Computed values

At the GAM level, RhPdCu₆ in P4/mmm, no. 123 shows a theoretical band gap of 0.00 eV.
At the PET-OMat-S (machine-learned potential) level, CdSiPBi in I212121 (-1.2% uniaxial strain along [010]) shows a min. optical phonon freq. at Γ (imag. as negative) of 30.01 1/cm.
At the PBEsol+DMFT level, CoNiAl₂ in P4/mmm, no. 123 shows a largest paramagnetic-state d-shell local moment at long times of 0.336 μB, a max. d-shell μ_inst of 1.345 μB and a quasiparticle mass renormalisation of 1.502.
According to r2SCAN+rVV10, RbTlSiSe₃ in P1, no. 1 has a theoretical band gap of 2.12 eV.